We ran DD-r²SCANH on ordered SrSe₀.₇₅Te₀.₂₅ (Pmmm, no. 47) and found that its calculated bandgap is 3.4 eV.
When the (0001) surface of Fe3Ni (R-3m) (4.8 Å film) is calculated with HSE, the calculated bandgap is 0.0 eV.
We ran HSE on a (100)-oriented surface of Al₄GaPAs₄ (Imm2, no. 44) (6.0 Å film) and found that its calculated bandgap is 1.0 eV.
When a (100)-oriented surface of ZnPtSr (P4/nmm, no. 129) (4.3 Å film) is calculated with r²SCAN, the calculated bandgap is 0.0 eV.
When a (101̄0)-oriented slab of MoVSi (about 12 Å thick (on the ordered crystal's own axes), with Zr for the outermost V) is calculated with HSE, the calculated bandgap is 0.0 eV.
When the (100) surface of LaRuNiGa2 (P4/nmm) (6.5 Å film) is calculated with HSE, the calculated bandgap is 0.0 eV.
We ran BEEF-vdW on a (110)-oriented surface of MnP-type nickel germanide (7.2 Å film) and found that its calculated bandgap is 0.0 eV.
When the (110) surface of Sr2HgAsSb (Cmc21) (8.8 Å film) is calculated with HSEsol, the calculated bandgap is 1.1 eV.